Computed values

crystal & system & method & remark & core-level Sb 3d5/2 binding-energy shift (relative to Sb bonded to 3 O in gaseous Sb(OEt)3) [eV] \\
\hline
α-cristobalite SiO2(101) with 4.9 single silanols per nm² & Sb atom (in a molecule with no bond to the surface; bonded to 3 O) of intact adsorbed Sb(OEt)3, coverage 0.61 per nm² & HSE06 ΔSCF on r2SCAN+rVV10 geometries & not checked against measurements; less sure, as electrons probably drifted into a level that the hole pulls down & 0.04 \\